Calculated properties

## Al1 B1 N2 in No. 59
optB88-vdW results
average electron effective mass: 0.63 m0

## Ge1 Si3 in No. 8, uniaxial strain ε = -0.5% along [100]
GGA-PBEsol results
average electron effective mass: 0.27 m0

## Na2 Nb1 O6 Ta1 in No. 146, under biaxial strain of +1.5% in the (0001) plane
AM05 results
remark: doubtful: the k-points may have missed a band edge, or a crossing of bands
average electron effective mass: 2.86 m0

## Mg2Zn2SeTe3 in Pm, +3% biaxial strain in the (001) plane, other dimensions held
GGA-PBEsol results
average electron effective mass: 0.10 m0

## TiSiO4 in P-3m1
r²SCAN results
average electron effective mass: 1.29 m0

## O6 Sn5 in No. 14
rev-vdW-DF2 results
average electron effective mass: 0.68 m0

## Ge1 Mg2 O6 Sn1 in No. 146, uniaxial strain ε = +2% along [11-20]
GGA-PBE results
average electron effective mass: 0.30 m0

## Cl4 Zr1 in No. 13, at a pressure of 2 GPa
LDA results
average electron effective mass: 1.40 m0

## La1 O9 Sb3 in No. 20
r²SCAN results
average electron effective mass: 0.53 m0

## Pb3GeSSe2Te, sheet
GGA-PBE results
remark: doubtful
average electron effective mass: 0.15 m0

## Hf1 S4 Zr1 in No. 10, under biaxial strain of -2% in the (100) plane
r2SCAN+rVV10 results
remark: doubtful
average electron effective mass: 0.49 m0

## Ag3 Bi2 S6 Sb1 in No. 164
GGA-PBE results
remark: doubtful: the gap is so narrow that the bands may be inverted
average electron effective mass: 0.23 m0

## Mg1 Pb1 Se1 Te1 in No. 160
LDA results
average electron effective mass: 0.30 m0

## Ge1 Mg2 N4 Si1 in No. 7, uniaxial strain ε = -1% along [100]
rSCAN results
average electron effective mass: 0.32 m0

## Pb5 S2 Se2 Te1 in No. 166
PW91 results
remark: doubtful
average electron effective mass: 0.13 m0

## InGaO3 II, under biaxial strain of +2% in the (0001) plane
mBJ results
average electron effective mass: 0.31 m0

## Hf1 O6 Sr2 Ti1 in No. 99
GGA-PBE results
remark: doubtful
average electron effective mass: 0.70 m0

## O6 Pb2 Ti1 Zr1 in No. 25
GGA-PBE results
remark: doubtful
average electron effective mass: 1.14 m0

## Ge1 O6 Si2 in No. 5, under biaxial strain of -3% in the (001) plane
vdW-DF2 results
average electron effective mass: 0.57 m0

## As3 Ga5 In1 P3 in No. 8
GGA-PBEsol results
average electron effective mass: 0.08 m0

## Ca1 Cd1 S3 Zn1 in No. 156
PBEsol+D3 results
average electron effective mass: 0.19 m0

## ZnSiCl6, sheet
GGA-PBEsol results
average electron effective mass: 2.47 m0

## Cd1 Te2 Zn1 in No. 156, under biaxial strain of -1% in the (0001) plane
GGA-PBE results
average electron effective mass: 0.07 m0

## Cd1 Mg3 Se6 Zn2 in No. 156
revPBE results
average electron effective mass: 0.14 m0

## Cd5 S3 Se1 Te1 in No. 44
GGA-PBEsol results
average electron effective mass: 0.07 m0

## As5 O9 Rb3 in No. 157
r²SCAN results
average electron effective mass: 0.63 m0

## KI in Fm-3m
SCAN results
average electron effective mass: 0.34 m0
lab value: electron mass 0.536 m_e (polaron mass, low temperature, cyclotron resonance)

## cubic ZrO2 in No. 225
LDA results
average electron effective mass: 0.73 m0

## orthorhombic ZnSiN2 in Pna21, +1.5% uniaxial strain along [100]
optB88-vdW results
average electron effective mass: 0.33 m0

## Hf2 O6 Pb1 Sr1 in No. 123
SCAN results
remark: doubtful
average electron effective mass: 0.81 m0

## Ba1 Bi1 Li1 O6 Ti1 in No. 216, at a pressure of 12 GPa
PBE+U results
average electron effective mass: 0.37 m0

## β-SnS, uniaxial strain ε = +2.4% along [001]
revPBE results
average electron effective mass: 0.21 m0
lab value: unstrained SnS (Pnma): electron mass 0.45 m_e (density-of-states, approximate)